DFT results

Si(100)-(2×1) with F-saturated dimers (1 F on each dimer Si), one impact of a neutral 25 eV F atom, straight down the normal, aimed 1.31 Å off the Si atom sitting 2.5 Å below the top and 0.63 Å off the Si atom sitting 3.9 Å below the top, slab at 0 K, depth measured downward from the host's highest atom, negative above; r2SCAN molecular dynamics (remark: one trajectory, not a mean); slab kinetic energy at 23.9 fs 0.13 eV; slab kinetic energy at 27.7 fs 0.14 eV; slab kinetic energy at 41.4 fs 7.83 eV; slab kinetic energy at 58.6 fs 21.18 eV; slab kinetic energy at 213.6 fs 3.26 eV; slab kinetic energy at 344.8 fs 3.75 eV